Calculated properties

Ni6ZnGa5 (P6/mmm); r2SCAN; shear modulus μ: 68 GPa; Young's modulus (Y): 177 GPa
Rh-Au-In compound RhAuIn$_3$ (P3m1, #156); r2SCAN; shear modulus μ: 42 GPa; Young's modulus (Y): 112 GPa
hexagonal MnFeP; r2SCAN; shear modulus μ: 111 GPa; Young's modulus (Y): 278 GPa
Ta-Pt-Zn compound Ta$_{19}$Pt$_3$Zn$_8$ (Cm, #8); r2SCAN; shear modulus μ: 80 GPa; Young's modulus (Y): 210 GPa
Ru-Rh compound RuRh (Pmma, #51); r2SCAN; shear modulus μ: 139 GPa; Young's modulus (Y): 364 GPa
Ag2CrS2F (P-3m1); r2SCAN; shear modulus μ: 15 GPa; Young's modulus (Y): 43 GPa
diaspore-type scandium oxyhydroxide; r2SCAN+rVV10; shear modulus μ: 61 GPa; Young's modulus (Y): 155 GPa
barium platinum gallium oxide Ba$_5$Pt$_2$Ga$_2$O$_5$ (I4/mmm, #139); r2SCAN; shear modulus μ: 40 GPa; Young's modulus (Y): 103 GPa
barium terbium oxide BaTb$_2$O$_4$ (Pnma, #62); r2SCAN; shear modulus μ: 62 GPa; Young's modulus (Y): 161 GPa
Ni-In-Sn compound Ni$_4$InSn$_3$ (Pmmn, #59); r2SCAN; shear modulus μ: 46 GPa; Young's modulus (Y): 122 GPa
ruthenium hafnium silicide Ru$_2$HfSi (Fm-3m, #225); r2SCAN; shear modulus μ: 122 GPa; Young's modulus (Y): 314 GPa
Na$_2$Sr$_3$YCuZn$_4$Si$_5$ (R3m, #160); r2SCAN+rVV10; shear modulus μ: 39 GPa; Young's modulus (Y): 91 GPa
SmOI (samarium oxyiodide) (P4/nmm, #129); r2SCAN; shear modulus μ: 18 GPa; Young's modulus (Y): 45 GPa
Cd$_2$GeI$_4$Cl$_2$ (P-3m1, #164); r2SCAN+rVV10; shear modulus μ: 10 GPa; Young's modulus (Y): 26 GPa
calcium oxide CaO$_3$ (Aea2, #41); r2SCAN+rVV10; shear modulus μ: 30 GPa; Young's modulus (Y): 80 GPa
lanthanum yttrium sulfide La$_3$YS$_6$ (P2$_1$/m, #11); r2SCAN+rVV10; shear modulus μ: 38 GPa; Young's modulus (Y): 98 GPa
rubidium indium gallium telluride Rb$_2$InGaTe$_4$ (I-42m, #121); r2SCAN+rVV10; shear modulus μ: 13 GPa; Young's modulus (Y): 33 GPa
copper vanadium oxide Cu$_5$V$_{12}$O$_{30}$ (P-1, #2); r2SCAN+U; shear modulus μ: 42 GPa; Young's modulus (Y): 110 GPa
NaSr$_4$Ni$_4$PtCu$_2$ (P-3m1, #164); r2SCAN+rVV10; shear modulus μ: 16 GPa; Young's modulus (Y): 43 GPa
yttrium bismuth scandium oxide YBi$_2$ScO$_8$ (P2/c, #13); r2SCAN+rVV10; shear modulus μ: 56 GPa; Young's modulus (Y): 145 GPa
Cu-Zn-Ga compound Cu$_{11}$ZnGa$_4$ (Cmm2, #35); r2SCAN; shear modulus μ: 49 GPa; Young's modulus (Y): 131 GPa
CaMoB4 (Pbam); r2SCAN; shear modulus μ: 154 GPa; Young's modulus (Y): 362 GPa
barium calcium vanadium oxide Ba$_6$Ca$_4$V$_6$O$_{25}$ (P-3, #147); r2SCAN; shear modulus μ: 30 GPa; Young's modulus (Y): 78 GPa
tungsten rhenium silicide W$_4$ReSi$_{10}$ (I4/mmm, #139); r2SCAN; shear modulus μ: 191 GPa; Young's modulus (Y): 450 GPa